Calculated properties

crystal & system & functional & remark & I$_{IR}$ per cell (E ⊥ surface) [km/mol] \\
\hline
α-cristobalite SiO2(101) with 4.9 NH2 per nm² & band of the rock of NH2 bonded to Si (mixed with the motion of the slab's own bonds; Si-N stretch of NH2 bonded to Si; 4 modes per cell) at the reacting site after the step N-H* + HfCl4 → N-HfCl3* + HCl, 1.6 nm² cell & r2SCAN+rVV10 & not checked against measurements; one of several forms of this termination; the product may have lower forms & 79 \\